DFT results

| formula | symmetry | case | theory | remark | result |
|---|---|---|---|---|---|
| ordered Ta1.5Nb0.5Mo | I4/mmm, No. 139 | I4/mmm order with 56% unlike pairs | DFT (PBEsol) | - | DOS near EF (about ±0.4 eV) 0.976 states/eV per atom; ΔE relative to the P4/mmm configuration 7.910 meV/atom |
| CsKSe | P4/nmm | - | AM05 | - | absorption edge at α = 10 μm⁻¹ 3.119 eV; reflectance (589 nm) 15.29 %; refractive index at 589 nm 2.284; imaginary refractive index (589 nm) 0.007; refractive index at 193 nm 1.020; imaginary refractive index (193 nm) 0.864 |
| Ag2IrBr6 (silver iridium bromide) | Fm-3m, No. 225 | - | AM05 | - | average volume per atom 26.6 Å^3/atom |
| Na2ScRuO6 (sodium scandium ruthenium oxide) | Fm-3m, No. 225 | - | MACE-MPA-0 (machine-learned potential) | - | aggregate compressional wave velocity VP 7.077 km/s; polycrystalline shear wave velocity 3.627 km/s; elastic Debye temperature θD 520.7 K |
| Zr2Fe8SiGe3 | Amm2, No. 38 | spins alternating (100) planes | HSE06 hybrid DFT | - | DOS near EF (about ±0.4 eV) 0.386 states/eV per atom; largest on-site spin moment 2.963 μB; energy relative to the ferromagnetically initialized state 82.40 meV per Fe atom |
| Fe3Ir intermetallic | P4/mmm, No. 123 | +3.6% biaxial strain in the (001) plane, other dimensions held | DFT (PBEsol) | doubtful | mean carrier speed at the Fermi energy 3.347 10⁵ m/s |
| LiOsBi2O6 | R3 | - | HSE06 hybrid DFT | - | calculated band gap 1.64 eV |
| Ag2CuSnS4 (silver copper tin sulfide) | I-42m, No. 121 | - | PET-OMat-S (machine-learned potential) | without LO-TO splitting | highest Γ-point phonon frequency 298 1/cm |
| PdCuSb4 | P4/mmm | - | SevenNet-l3i5 (machine-learned potential) | - | average volume per atom 24.1 Å^3/atom |
| AgScPt2Ga2 intermetallic | P-3m1, No. 164 | - | DFT-LDA | doubtful: it includes the strain energy of another functional's geometry | formation energy per atom -0.75 eV/atom |
| C6H9N3S2 | P21 | +1.2% biaxial strain in the (001) plane | r2SCAN+D3(BJ) | - | conduction-band effective mass 2.57 m0 |
| In2Al4As5Sb | P3m1, No. 156 | - | rSCAN | - | conduction-band effective mass 0.10 m0 |